DFT results

w-GaN:La with La at 8.33% of cation sites, (0001) film, εxx = εyy = 0%, single SQS cell (Ga44La4N48), single ferroelectric domain / r2SCAN+rVV10 (remark: not checked against measurements) / C11 305 GPa / C12 132 GPa / C13 104 GPa / C33 337 GPa / C44 80 GPa
w-AlN:Lu with Lu at 16.7% of cation sites, (0001) film, εxx = εyy = -3%, single SQS cell (Al40Lu8N48), single ferroelectric domain / DFT-PBEsol (remark: not checked against measurements) / C11 347 GPa / C12 166 GPa / C13 127 GPa / C33 340 GPa / C44 77 GPa
polar orthorhombic (Pca21) Hf0.5Zr0.5O2 with Ga on 18.8% of the cation sites and compensating vacancies on 4.69% of the O sites, zero stress, single Hf13Zr13Ga6O61 SQS, single domain, axis 1 ∥ long axis, axis 3 ∥ P (fluorite reference) / r2SCAN+rVV10 (remark: not checked against measurements) / C11 291 GPa / C22 341 GPa / C33 328 GPa / C23 115 GPa / C13 89 GPa / C12 123 GPa
wurtzite ZnO with Cd on 25% of the cation sites, (0001) film at +2% biaxial strain, one quasi-random Zn36Cd12O48 cell, single domain / DFT (r2SCAN) (remark: not checked against measurements) / C11 182 GPa / C12 113 GPa / C13 101 GPa / C33 147 GPa / C44 36 GPa
w-GaN:B with B at 4.17% of cation sites, (0001) film, εxx = εyy = -1%, single SQS cell (Ga46B2N48), single ferroelectric domain / DFT (r2SCAN) (remark: not checked against measurements) / C11 389 GPa / C12 149 GPa / C13 101 GPa / C33 429 GPa / C44 99 GPa
AlN (wurtzite, overall cation-site occupancy: Mg 12.5%, Zr 12.5%, adjacent basal planes filled with dopants in turn), σ = 0, Al36Mg6Zr6N48 supercell, monodomain / DFT-PBEsol (remark: not checked against measurements) / C11 311 GPa / C12 119 GPa / C13 111 GPa / C33 291 GPa / C44 68 GPa
Sr-Ge co-doped wurtzite AlN with 8.33% Sr and 8.33% Ge on the cation sites, fully relaxed, single Al40Sr4Ge4N48 SQS, single domain / hybrid DFT (HSE06) (remark: not checked against measurements) / C11 333 GPa / C12 127 GPa / C13 107 GPa / C33 329 GPa / C44 99 GPa
polar orthorhombic (Pca21) Hf0.5Zr0.5O2 with La on 6.25% of the cation sites and compensating vacancies on 1.56% of the O sites, (001) film with εxx = εyy = -3% in the film plane, one quasirandom Hf15Zr15La2O63 supercell, monodomain, index 1 for the long axis, index 3 for the polarization direction relative to fluorite / DFT-PBEsol (remark: not checked against measurements) / C11 407 GPa / C22 346 GPa / C33 385 GPa / C23 151 GPa / C13 150 GPa / C12 187 GPa
wurtzite GaN with Zn on 4.17% of the cation sites and O on 4.17% of the anion sites, stress-free, one quasi-random Ga46Zn2N46O2 cell, single domain / DFT (r2SCAN) (remark: not checked against measurements) / C11 351 GPa / C12 131 GPa / C13 95 GPa / C33 388 GPa / C44 94 GPa
Zn- and Mo-codoped o-ZrO2 (Pca2₁), Zn at 3.12% and Mo at 3.12% of the cation sublattice, zero stress, single Zr30ZnMoO64 SQS, single domain, axis 1 ∥ long axis, axis 3 ∥ P (fluorite reference) / DFT (LDA) (remark: not checked against measurements) / C11 375 GPa / C22 377 GPa / C33 361 GPa / C23 128 GPa / C13 119 GPa / C12 153 GPa
wurtzite AlN with In on 8.33% of the cation sites, (0001) film at -2% biaxial strain, one quasi-random Al44In4N48 cell, single domain / DFT-PBEsol (remark: not checked against measurements) / C11 391 GPa / C12 160 GPa / C13 110 GPa / C33 399 GPa / C44 95 GPa
w-ZnS:Ca with Ca at 16.7% of cation sites, fully relaxed, single Zn40Ca8S48 SQS, single domain / hybrid DFT (HSE06) (remark: not checked against measurements) / C11 98 GPa / C12 53 GPa / C13 46 GPa / C33 92 GPa / C44 22 GPa
polar orthorhombic (Pca21) HfO2 with N on 3.12% of the anion sites and F on 3.12% of the anion sites, stress-free, Hf32O60N2F2 cell, single domain, axis 1 the long one and 3 along the polarization as counted from fluorite / DFT-PBEsol (remark: not checked against measurements) / C11 393 GPa / C22 398 GPa / C33 398 GPa / C23 135 GPa / C13 119 GPa / C12 152 GPa
polar orthorhombic (Pca21) HfO2 with La on 6.25% of the cation sites and compensating vacancies on 1.56% of the O sites, (001) film with εxx = εyy = +2% in the film plane, one quasirandom Hf30La2O63 supercell, monodomain, index 1 for the long axis, index 3 for the polarization direction relative to fluorite / r2SCAN+rVV10 (remark: not checked against measurements) / C11 228 GPa / C22 348 GPa / C33 341 GPa / C23 105 GPa / C13 65 GPa / C12 70 GPa
polar orthorhombic (Pca21) Hf0.5Zr0.5O2 with Ga on 12.5% of the cation sites and compensating vacancies on 3.12% of the O sites, zero stress, single Hf14Zr14Ga4O62 SQS, single domain, axis 1 ∥ long axis, axis 3 ∥ P (fluorite reference) / DFT-PBEsol (remark: not checked against measurements) / C11 305 GPa / C22 347 GPa / C33 353 GPa / C23 121 GPa / C13 94 GPa / C12 120 GPa
Zn-Hf co-doped wurtzite GaN with 25% Zn and 25% Hf on the cation sites, fully relaxed, single Ga24Zn12Hf12N48 SQS, single domain / DFT (LDA) (remark: not checked against measurements) / C11 275 GPa / C12 141 GPa / C13 129 GPa / C33 202 GPa / C44 70 GPa
Mg-Si co-doped wurtzite AlN with 25% Mg and 25% Si on the cation sites, fully relaxed, single Al24Mg12Si12N48 SQS, single domain / r2SCAN+rVV10 (remark: not checked against measurements) / C11 359 GPa / C12 131 GPa / C13 106 GPa / C33 336 GPa / C44 111 GPa
w-ZnO:Mg with Mg at 50% of cation sites, (0001) film, εxx = εyy = +2%, single SQS cell (Zn24Mg24O48), single ferroelectric domain / DFT (LDA) (remark: not checked against measurements) / C11 204 GPa / C12 116 GPa / C13 110 GPa / C33 129 GPa / C44 52 GPa
cation-deficient wurtzite Zn0.67Mg0.33O with 2.08% of cation sites vacant to compensate Sc on 4.17% of cation sites, fully relaxed, single Zn29Mg16Sc2O48 SQS, single domain / hybrid DFT (HSE06) (remark: not checked against measurements) / C11 199 GPa / C12 111 GPa / C13 88 GPa / C33 120 GPa / C44 47 GPa
w-Al0.75Sc0.25N:Gd with Gd at 8.33% of cation sites, fully relaxed, single Al32Sc12Gd4N48 SQS, single domain / DFT (LDA) (remark: not checked against measurements) / C11 286 GPa / C12 153 GPa / C13 133 GPa / C33 213 GPa / C44 91 GPa
w-ZnO:Sr with Sr at 16.7% of cation sites, fully relaxed, single Zn40Sr8O48 SQS, single domain / r2SCAN+rVV10 (remark: not checked against measurements) / C11 167 GPa / C12 112 GPa / C13 99 GPa / C33 163 GPa / C44 31 GPa
Mg-Nb co-doped wurtzite GaN with 25% Mg and 12.5% Nb on the cation sites, fully relaxed, single Ga30Mg12Nb6N48 SQS, single domain / DFT-PBEsol (remark: not checked against measurements) / C11 265 GPa / C12 117 GPa / C13 98 GPa / C33 243 GPa / C44 69 GPa
w-AlN:Y with Y at 41.7% of cation sites, fully relaxed, single Al28Y20N48 SQS, single domain / r2SCAN+rVV10 (remark: not checked against measurements) / C11 228 GPa / C12 124 GPa / C13 122 GPa / C33 195 GPa / C44 70 GPa
wurtzite AlN with Gd on 16.7% of the cation sites, (0001) film at 0% biaxial strain, one quasi-random Al40Gd8N48 cell, single domain / DFT (LDA) (remark: not checked against measurements) / C11 307 GPa / C12 140 GPa / C13 121 GPa / C33 290 GPa / C44 88 GPa